The reaction SiH3Cl(g) → SiH2Cl* + H* (dissociative adsorption) at two neighbouring top atoms (bare Si and bare Si) on otherwise H-passivated Si(111) surface (1.15 nm² cell) was studied in RPBE//r2SCAN+rVV10 (remark: not checked against measurements), where its adsorption energy prior to reaction, negative for binding equals 0.15 eV and its reaction energy ΔE, separated reactants → product equals -1.98 eV. The reaction O-GaMe2* + H2O → O-GaMe(OH)* + CH4 (co-reactant's ligand exchange; following O-H* + GaMe3 → O-GaMe2* + CH4; the grafted Ga is bonded to one O and one OH of the surface) on α-cristobalite SiO2(101) with 4.9 single silanols per nm² (1.63 nm² cell) was studied in ωB97M-V//r2SCAN+rVV10 (remark: not checked against measurements), where its adsorption energy prior to reaction, negative for binding equals -0.83 eV, its E(separated products) − E(separated reactants) equals -0.49 eV, its reaction energy at the most stable site found, from separated reactants to separated products equals -1.07 eV, its product-complex energy relative to the separated reactants (products adsorbed, not yet desorbed) equals -0.66 eV and its desorption energy of the gaseous product equals 0.18 eV.